DFT results

- GaS in C2/m, sheet, 2 layers: r2SCAN+D3(BJ) average nearest-neighbor distance ⟨d_NN⟩ 2.331 angstrom, vertical height h between the lowest and highest atoms 11.82 angstrom, avg. interlayer spacing 6.779 angstrom
- Ta₂W₉Mo, (101̄0) thin film, approx. thickness: 8 Å, orientation: {211} (parent cubic basis), substitution: Nb for outermost W: DFT (PBEsol) average nearest-neighbor distance ⟨d_NN⟩ 2.662 angstrom, vertical height h between the lowest and highest atoms 6.425 angstrom, separation between a replacement atom and the closest atom in the rest of the thin film 2.608 angstrom
- Sc₄Pd₂Ag, (0001) thin film, ≈15-Å-thick layer with the outermost Sc substituted by Er, indices in the ordered crystal's lattice basis: DFT (PBEsol) average nearest-neighbor distance ⟨d_NN⟩ 2.802 angstrom, vertical height h between the lowest and highest atoms 13.61 angstrom, separation between a replacement atom and the closest atom in the rest of the thin film 3.032 angstrom
- Y₅IrZn₄(110) in P4/mmm, 7.4 Å thick layer: r2SCAN meta-GGA average nearest-neighbor distance ⟨d_NN⟩ 2.975 angstrom, height difference between the highest and lowest nuclei in the film 5.033 angstrom, minimum interatomic distance 2.777 angstrom
- ScTe(112̄0) in P6₃/mmc, 10.2 Å thick layer: r2SCAN meta-GGA average nearest-neighbor distance ⟨d_NN⟩ 2.833 angstrom, height difference between the highest and lowest nuclei in the film 8.673 angstrom, minimum interatomic distance 2.772 angstrom
- Ga₂Al₃As₂Sb₃(112̄0) in R3m, 4.2 Å thick layer: r2SCAN meta-GGA average nearest-neighbor distance ⟨d_NN⟩ 2.502 angstrom, height difference between the highest and lowest nuclei in the film 2.882 angstrom, minimum interatomic distance 2.387 angstrom
- Fr₄RbBr₅(010) in Immm, 3.6 Å thick layer: HSE06 hybrid DFT average nearest-neighbor distance ⟨d_NN⟩ 3.675 angstrom, height difference between the highest and lowest nuclei in the film 0.000 angstrom, minimum interatomic distance 3.543 angstrom
- AuNiSb(110) in F4̄3m, 8.5 Å thick layer: r2SCAN meta-GGA average nearest-neighbor distance ⟨d_NN⟩ 2.561 angstrom, height difference between the highest and lowest nuclei in the film 6.449 angstrom, minimum interatomic distance 2.547 angstrom
- SrPtAl₂(112̄0) in R3̄m, 10.8 Å thick layer: r2SCAN meta-GGA average nearest-neighbor distance ⟨d_NN⟩ 2.684 angstrom, height difference between the highest and lowest nuclei in the film 9.330 angstrom, minimum interatomic distance 2.419 angstrom
- LaO₃(001) in Cmcm, 8.3 Å thick layer: r2SCAN meta-GGA average nearest-neighbor distance ⟨d_NN⟩ 1.814 angstrom, height difference between the highest and lowest nuclei in the film 6.390 angstrom, minimum interatomic distance 1.310 angstrom
- ScCuOS(100) in P4/nmm, 10.8 Å thick layer: HSE06 hybrid DFT average nearest-neighbor distance ⟨d_NN⟩ 2.125 angstrom, height difference between the highest and lowest nuclei in the film 9.450 angstrom, minimum interatomic distance 1.962 angstrom
- Mg₂Y(001) in I4₁/amd, 13.8 Å thick layer: r2SCAN meta-GGA average nearest-neighbor distance ⟨d_NN⟩ 3.175 angstrom, height difference between the highest and lowest nuclei in the film 11.40 angstrom, minimum interatomic distance 3.089 angstrom
- CuSbS₂(110) in C2/c, 14.7 Å thick layer: DFT (PBEsol) average nearest-neighbor distance ⟨d_NN⟩ 2.310 angstrom, height difference between the highest and lowest nuclei in the film 12.81 angstrom, minimum interatomic distance 2.194 angstrom
- W₃GaAl₃Ge₂(001) in C2, 20.0 Å thick layer: r2SCAN meta-GGA average nearest-neighbor distance ⟨d_NN⟩ 2.604 angstrom, height difference between the highest and lowest nuclei in the film 18.33 angstrom, minimum interatomic distance 2.573 angstrom
- Y₅PdIn₄(110) in P4/mmm, 9.9 Å thick layer: r2SCAN meta-GGA average nearest-neighbor distance ⟨d_NN⟩ 3.111 angstrom, height difference between the highest and lowest nuclei in the film 7.871 angstrom, minimum interatomic distance 2.785 angstrom
- Ti6C2N in P42/mnm, (001) surface, 9.2 Å film: r2SCAN meta-GGA average nearest-neighbor distance ⟨d_NN⟩ 2.047 angstrom, height difference between the highest and lowest nuclei in the film 7.617 angstrom, minimum interatomic distance 1.959 angstrom
- YAuO₂(101̄0) in R3̄m, 10.2 Å thick layer: r2SCAN meta-GGA average nearest-neighbor distance ⟨d_NN⟩ 2.035 angstrom, height difference between the highest and lowest nuclei in the film 9.232 angstrom, minimum interatomic distance 1.915 angstrom
- NbNiSi2 in P4/nmm, (100) surface, 7.1 Å film: DFT (PBEsol) average nearest-neighbor distance ⟨d_NN⟩ 2.376 angstrom, height difference between the highest and lowest nuclei in the film 5.483 angstrom, minimum interatomic distance 2.202 angstrom
- MgCo₄Ge₆(001) in I4̄2m, 8.6 Å thick layer: r2SCAN meta-GGA average nearest-neighbor distance ⟨d_NN⟩ 2.352 angstrom, height difference between the highest and lowest nuclei in the film 8.126 angstrom, minimum interatomic distance 2.251 angstrom
- Fe₅Pt₂PdNi₂(110) in Pmmm, 8.5 Å thick layer: DFT (PBEsol) average nearest-neighbor distance ⟨d_NN⟩ 2.504 angstrom, height difference between the highest and lowest nuclei in the film 6.554 angstrom, minimum interatomic distance 2.421 angstrom
- NbAu₄(110) in I4/m, 9.0 Å thick layer: r2SCAN meta-GGA average nearest-neighbor distance ⟨d_NN⟩ 2.789 angstrom, height difference between the highest and lowest nuclei in the film 7.939 angstrom, minimum interatomic distance 2.768 angstrom
- Hf₂CrRh(110) in P4/mmm, 9.0 Å thick layer: r2SCAN meta-GGA average nearest-neighbor distance ⟨d_NN⟩ 2.732 angstrom, height difference between the highest and lowest nuclei in the film 6.923 angstrom, minimum interatomic distance 2.681 angstrom
- Bi2InSbTe6, (010) film, about 10 Å thick (on the ordered crystal's own axes), with V for the outermost Sb: DFT (PBEsol) average nearest-neighbor distance ⟨d_NN⟩ 2.966 angstrom, vertical height h between the lowest and highest atoms 6.358 angstrom, separation between a replacement atom and the closest atom in the rest of the thin film 2.679 angstrom
- Zr₂Al₃(100) in Fdd2, 4.8 Å thick layer: r2SCAN meta-GGA average nearest-neighbor distance ⟨d_NN⟩ 2.704 angstrom, height difference between the highest and lowest nuclei in the film 3.540 angstrom, minimum interatomic distance 2.614 angstrom
- CeSbTe in P4/nmm, (100) surface, 8.6 Å film: DFT (PBEsol) average nearest-neighbor distance ⟨d_NN⟩ 3.046 angstrom, height difference between the highest and lowest nuclei in the film 6.848 angstrom, minimum interatomic distance 3.005 angstrom
- ScPtAgZn(110) in F4̄3m, 9.0 Å thick layer: r2SCAN meta-GGA average nearest-neighbor distance ⟨d_NN⟩ 2.631 angstrom, height difference between the highest and lowest nuclei in the film 8.343 angstrom, minimum interatomic distance 2.524 angstrom
- SnGeSSe in P2₁/m, 2D slab, 2-layer stack: r2SCAN+rVV10 average nearest-neighbor distance ⟨d_NN⟩ 2.518 angstrom, vertical height h between the lowest and highest atoms 19.33 angstrom, avg. interlayer spacing 11.17 angstrom
- FePd₂Cu(100) in I4/mmm, 5.8 Å thick layer: DFT (PBEsol) average nearest-neighbor distance ⟨d_NN⟩ 2.569 angstrom, height difference between the highest and lowest nuclei in the film 3.875 angstrom, minimum interatomic distance 2.543 angstrom
- Pd₄AuSn(010) in C2/m, 7.9 Å thick layer: r2SCAN meta-GGA average nearest-neighbor distance ⟨d_NN⟩ 2.747 angstrom, height difference between the highest and lowest nuclei in the film 5.839 angstrom, minimum interatomic distance 2.701 angstrom
- MnAgAl₂(110) in P4/mmm, 7.9 Å thick layer: r2SCAN meta-GGA average nearest-neighbor distance ⟨d_NN⟩ 2.693 angstrom, height difference between the highest and lowest nuclei in the film 6.192 angstrom, minimum interatomic distance 2.639 angstrom
- PdCu₈(100) in I4/mmm, 11.5 Å thick layer: r2SCAN meta-GGA average nearest-neighbor distance ⟨d_NN⟩ 2.489 angstrom, height difference between the highest and lowest nuclei in the film 10.06 angstrom, minimum interatomic distance 2.427 angstrom
- Mn₂Pt₅Zn(100) in Pbam, 8.1 Å thick layer: r2SCAN meta-GGA average nearest-neighbor distance ⟨d_NN⟩ 2.606 angstrom, height difference between the highest and lowest nuclei in the film 7.531 angstrom, minimum interatomic distance 2.528 angstrom